Simulation summary

crystal, symmetry, case, method, remark, result
H interstitial in an amorphous In-W mixed oxide (In:W = 14:1 by moles of metal), -, site-averaged value, r²SCAN, "a learned potential made the glass; not checked against measurements; the RPA puts such levels lower in energy; single trapped electrons weren't searched, and may be lower in hybrids; some of its traps are shallow in r2SCAN, and may ionise in a larger cell", "E_CBM - E(+1/−1) -0.97 eV; (+1/-1) charge transition level below the conduction band minimum, after any downhill hop in each charge state -0.99 eV"
"Cu/Ag(111) (single adatom, B step, triangular microfacet)", -, -, r2SCAN+rVV10, -, adatom energy at the step bottom relative to the terrace -0.617 eV
amorphous In₂O₃, -, "In atom (bonded to 5 O at 2.12 to 2.18 Å) (the higher in coupling of 2 such), quenched sample no. 7, free of defects", r²SCAN, "such values missed their lab check, which had only other elements; a learned potential made the glass", quadrupole coupling constant C_Q of ¹¹⁵In 383 MHz; asymmetry parameter η of the electric field gradient tensor 0.03
cubic Y₂O₃, Ia3̄, "Ca atom occupying an Y lattice site paired with a Si atom occupying an Y lattice site, 0 charge state, on the yttrium site with 6 oxygen neighbors between 2.25 and 2.33 Å", r²SCAN, such values missed their lab check, "initial-state chemical shift of the oxygen 1s binding energy for one atom 3.6 Å from the centre of the defect, referenced to the perfect lattice 0.66 eV; initial-state chemical shift of the oxygen 1s binding energy for one atom 3.8 Å from the centre of the defect, referenced to the perfect lattice -0.53 eV; initial-state chemical shift of the oxygen 1s binding energy for one atom 4.0 Å from the centre of the defect, referenced to the perfect lattice -0.33 eV; initial-state chemical shift of the oxygen 1s binding energy for one atom 4.2 Å from the centre of the defect, referenced to the perfect lattice -0.24 eV"